The etch step (*O)3SiH + HF(g) + H2O(g) → (*O)3SiF + H2(g) + H2O(g) (HF replacing H, with H2O as the proton's relay) on α-cristobalite SiO2(101) with 4.9 Si-H per nm² (simulation cell of 1.63 nm²) was studied in RPBE//r2SCAN+rVV10 (remark: not checked against measurements), where its ΔE_ads of the co-adsorbed reactant pair (negative if favorable) equals -0.25 eV, its energy of the separated products relative to the separated reactants equals -1.24 eV, its E(adsorbed products) − E(separated reactants) equals -1.23 eV and its combined desorption energy of the two volatile products equals 0.00 eV.
The etch step (*Ge)(*GeH)2GeH + H2O(g) + H2O(g) → (*Ge)(*GeH)2Ge(OH) + H2(g) + H2O(g) (H2O replacing H, with a second H2O as the proton's relay) on Ge(110), with one H on each top Ge atom (1.36 nm² cell) was studied in HSE06-D3(BJ)//r2SCAN+rVV10 (remark: not checked against measurements), where its ΔE_ads of the co-adsorbed reactant pair (negative if favorable) equals -0.50 eV, its energy of the separated products relative to the separated reactants equals 0.09 eV, its E(adsorbed products) − E(separated reactants) equals -0.32 eV and its combined desorption energy of the two volatile products equals 0.41 eV.